Calculated properties

With r2SCAN, we obtain for a neutral missing Pb atom (VPb) in hexagonal DyAgPb intermetallic in #186 (lead-rich environment) (remark: ends as Ag on Pb's site beside a vacancy of Ag) a defect formation energy of 2.03 eV.

With r2SCAN, we obtain for a neutral missing Si atom (VSi) in tetragonal Ba2 O8 Si2 Ti1 in #100 (silicon-rich environment) a defect formation energy of 12.15 eV.

Calculations on a neutral missing F atom (VF) in hexagonal B1 Ba1 F2 In1 O3 in #176 (fluorine-rich environment) with r2SCAN yield a defect formation energy of 5.37 eV.

Calculations on a neutral missing Ca atom (VCa) in tetragonal calcium manganese germanide CaMn2Ge2 in #139 (calcium-rich environment) with r2SCAN yield a defect formation energy of 3.26 eV.

Calculations on a neutral Y vacancy in Y4C7 in P21/c (site 4e at 0.05 0.16 0.16, Y-rich) with r2SCAN yield a defect formation energy of 4.87 eV.

Calculations on a neutral missing In atom (VIn) in hexagonal LaAuIn intermetallic in #189 (indium-rich environment) with r2SCAN yield a defect formation energy of 1.81 eV.

Calculations on a neutral Co vacancy in Nd2Co3Al9 in Cmcm (site 8e at 0.33 0 0, Co-rich) with r2SCAN yield a defect formation energy of 2.18 eV.

With r2SCAN, we obtain for a neutral missing N atom (VN) in triclinic lanthanum iron nitride LaFeN3 in #2 (2i, frac. coords. 0.3 0.73 0.09, μ_N at the N-rich limit) a defect formation energy of 0.26 eV.

With r2SCAN, we obtain for a neutral Hf vacancy in Hf2O(PO4)2 in Cmce (Hf-rich) a defect formation energy of 16.39 eV.

Calculations on a neutral missing Ge atom (VGe) in triclinic Ge7 Si25 in #1 (Wyckoff 1a, (x, y, z) = (0, 0, 0), Ge-rich chemical potentials) with r2SCAN (remark: ends as Si on Ge's site beside a vacancy of Si) yield a defect formation energy of 3.51 eV.

Calculations on a neutral La vacancy in LaP5O14 in P21/c (La-rich) with r2SCAN yield a defect formation energy of 19.32 eV.

Calculations on a neutral missing Sn atom (VSn) in hexagonal lanthanum silver tin sulfide La3AgSnS7 in #173 (tin-rich environment) with r2SCAN (remark: ends as S on Sn's site beside a vacancy of S) yield a defect formation energy of 3.77 eV.